Calculated properties

crystal  space group  system  theory  result
Be₃Se₄Zn  Amm2  -  r2SCAN+rVV10  net moment 0.00 μB/atom
(0001) Ir₈O₃Sn₃Ti₁₃ surface  R3̄m  -  r²SCAN  surface energy 1.58 J/m2
AgBiK₄Se  Imma  -  r2SCAN+rVV10  volume 35.3 Å³/atom
CuZnGaO2(SO4)  Cc  -  HSE  energy of formation -1.41 eV/atom
AlB₆O₁₈Sr₆Y  R3̄  -  r2SCAN+U ΔSCF, scaled to measurement  estimated energy of Ce³⁺'s lowest 4f-5d absorption 3.55 eV
NiO₈Rh₃  P2  -  r²SCAN  energy of formation -0.88 eV/atom
quaternary Heusler AlCoFeTi  -  neutral vacant Co site  r²SCAN  change of the net moment by a vacancy 1.41 μB
Pt7Ge  Fm-3m  neutral Pt vacancy  r2SCAN with the RPA's correction  energy of a vacancy of Pt with the RPA's correction 0.86 eV